Calculated properties

When Si: silicon with 3 As added and 2 Si removed, in charge state +2, structure 397456 is calculated with PBEsol, the energy change from the start is -0.75 eV.